formula, space group, case, method, remark, result
amorphous In-Ga-Zn oxide (In:Ga:Zn = 4:1:1), -, "O atom (bonded to 4 In; 3.17 Å from the defect) at an O vacancy (charge 0; the missing O was bonded to 4 In; nearest metals In at 2.0 Å, In at 2.1 Å, In at 2.5 Å, In at 2.7 Å and Ga at 3.4 Å)", HSE06 on r²SCAN geometries, such values missed their lab check; a learned potential made the glass, ¹⁷O QCC (C_Q) 3.07 MHz
amorphous In-Ga-Zn oxide (In:Ga:Zn = 2:1:3), -, "Zn atom (bonded to 5 O; 3.80 Å from the defect) at an O vacancy holding one H (charge -1; as H on metal; the missing O was bonded to 2 In and 2 Zn; nearest metals Zn at 1.5 Å, In at 1.7 Å, Zn at 2.1 Å, In at 2.5 Å and In at 3.5 Å)", r²SCAN, "not checked against measurements; a learned potential made the glass; it may ionize in a larger cell; metals trap two of the electrons, and in HSE06 such forms are almost never as stable as charge +1; without the cell's charged background, about 0.2 eV higher per unit of positive charge; with the core hole its sign may differ", initial-state chemical shift of the Zn 1s binding energy from its mean in the defect-free film 0.22 eV; initial-state Zn 1s core-level shift (CLS) from the same atom's binding energy in the pristine structure 0.12 eV
"amorphous mixed oxide of indium, gallium and zinc in the atomic proportions 1:2:1", -, "Zn atom (bonded to 4 O; 2.21 Å from the defect) at interstitial H (charge -1; as a hydroxyl; nearest metals Zn at 2.2 Å, Ga at 2.2 Å, In at 2.7 Å, Zn at 2.8 Å and Ga at 3.1 Å)", LAK on r²SCAN geometries, "such values missed their lab check; a learned potential made the glass; metals trap two of the electrons, and in HSE06 such forms are almost never as stable as charge +1; the sign means little, as η is near 1", ⁶⁷Zn C_Q 15.7 MHz
α-quartz SiO2(10-10) with 7.6 vicinal silanols per nm², -, "etch step (*O)3SiF + HF(g) → (*O)2SiF2 + *OH (HF breaking the Si-O back bond), 1.31 nm² cell", HSE06-D3(BJ)//r²SCAN+rVV10, -, "calculated electronic gap of the starting thin slab model, counting surface states 7.42 eV; E_HOMO (slab, before reaction, vs. vacuum) -9.28 eV; lowest unoccupied level of the slab relative to the vacuum level before reaction -1.86 eV; calculated HOMO–LUMO gap of the thin slab at the transition state, including surface states 7.25 eV; calculated band gap of the thin slab with adsorbed products, including surface states 7.24 eV"
amorphous indium-zinc oxide (2:1 In:Zn), -, "O atom (bonded to 4 In; 3.50 Å from the defect) at interstitial H (charge -1; as H on metal; nearest metals In at 1.9 Å, In at 2.0 Å, Zn at 2.5 Å, Zn at 2.8 Å and In at 3.0 Å)", r²SCAN, such values missed their lab check; a learned potential made the glass; usually not the lowest form at this charge, ¹⁷O QCC (C_Q) 1.33 MHz; η (EFG) 0.81
Sn_i in amorphous TiO2, -, "charge +4, Fermi level at mid-gap, mean over cells' lowest sites", DD-PBE0 on r²SCAN geometries, not checked against measurements; a learned potential made the glass, solution energy with a gas-phase Sn atom as reference -6.34 eV
tetragonal HfSiO4, "I41/amd, #141", "Sb_{Hf}, net spin 1 μB at charge -4 and 0 μB at charge -5", HSE06, one charge is never the lowest (negative U); it has rearranged away from the named sites; an unsure charge correction; such values missed their lab check, FWHM at 0 K of the luminescence from hole capture by a centre of charge -5 0.56 eV
gas-phase ion-pair formation e⁻ + HfF3(NMe2) → HfF3⁻ + NMe2⁺ (rearranged) + e⁻, -, -, CCSD(T)//ωB97X-D3(BJ), not checked against measurements, "E_th (thermochemical, 0 K) 8.57 eV"
"AlN(0001), with three F for every four top Al atoms", -, "surface F atom (bonded to Al; level with the adsorbate-free surface's top heavy atom; one of 3 alike) beside intact adsorbed MeOH, coverage 1.00 per nm²", r²SCAN+rVV10, the slab has an unscreened polarization field; a bond of the surface opens, fluorine–aluminum bond length 1.67 Å
hexagonal GaN, "P63mc, #186", "recoil event initiated on the gallium sublattice, wurtzite structure, bonded to 4 N, 192-atom cell at 0 K, kicked along [-0.73 1 -0.27 -0.28], 43° from pointing at a bonded neighbour, on a line that passes 1.0 Å from the N atom 3.6 Å ahead, one trajectory after a recoil of 61.6 eV", r²SCAN molecular dynamics, -, excess potential energy over the defect-free crystal at t = 5.17 fs 3.86 eV; excess potential energy over the defect-free crystal at t = 7.8 fs 6.71 eV; excess potential energy over the defect-free crystal at t = 11.43 fs 9.30 eV; excess potential energy over the defect-free crystal at t = 17.21 fs 17.97 eV; excess potential energy over the defect-free crystal at t = 25.97 fs 20.80 eV; excess potential energy over the defect-free crystal at t = 38.97 fs 28.02 eV
amorphous In2O3, -, "In atom (bonded to 5 O at 2.00 to 2.18 Å), defect-free, quenched sample 7", HSE06 on r²SCAN geometries, "such values missed their lab check, which had only other elements; a learned potential made the glass", C_Q(¹¹⁵In) 350 MHz
AlAs, F-43m, "in biaxial tension in (100), equal strains in the plane, free along its normal", r²SCAN, -, Al-As bond length (most elongated bond) under a biaxial strain of 0% 2.457 Å; Al-As bond length (most elongated bond) under a biaxial strain of 0.8% 2.464 Å; Al-As bond length (most elongated bond) under a biaxial strain of 2% 2.475 Å; Al-As bond length (most elongated bond) under a biaxial strain of 4% 2.492 Å; Al-As bond length (most elongated bond) under a biaxial strain of 6% 2.510 Å; Al-As bond length (most elongated bond) under a biaxial strain of 8% 2.527 Å
a-Al2O3 (7.2 OH/nm²), -, "C atom (bonded to O and 2 C; one of 2 alike) of intact adsorbed 2,2,6,6-tetramethyl-3,5-heptanedione (enol), coverage 0.45 per nm²", HSE06 ΔSCF on r²SCAN+rVV10 geometries, "not checked against measurements; one small patch, and a learned potential made the glass; the surface is metastable, as it has a lower form; less sure, as electrons probably drifted into a level that the hole pulls down", "core-level C 1s binding-energy shift (relative to C bonded to O and 2 C in gaseous Hthd, a mean over 2 such atoms) 0.40 eV"
"bare tetragonal SrTiO3(001), TiO2-ended", -, "ordered monolayer of the thiol C6H6S (R-SH → RS* + H*, R = phenyl, H* on a surface anion)", optB88-vdW on rev-vdW-DF2 geometries, "not checked against measurements; a small difference, which magnifies errors", reaction energy per additional molecule as coverage goes from 2.20 to 3.30 nm⁻² (negative if favourable) -1.2 eV
interstitial W atom in fluorinated silicate glass (SiOF) containing 7% F, -, "charge +1, mean over cells' lowest sites", r²SCAN, the glass is a bond-switching model, QTAIM charge of W 1.44 e; net magnetic moment (spin) 3 μ_B
amorphous SiOCN network in which 11% of the atoms are hydrogen (simulation cell Si40O40N18C10H14), -, "reaction Si-N + H2S → Si-SH + H-N of one molecule with one Si-N bond, at one 1.72 Å bond picked for a low transition state, with the attacked Si bonded to 1 O and 3 N, and the leaving N to 1 H and 2 Si at angles of 116° and 116° to the bond", r²SCAN+rVV10, this method missed its lab check on reaction energies; the glass is a bond-switching model; the attacked bond doesn't fully break, E(product) − E(empty glass) − E(free molecule) -0.05 eV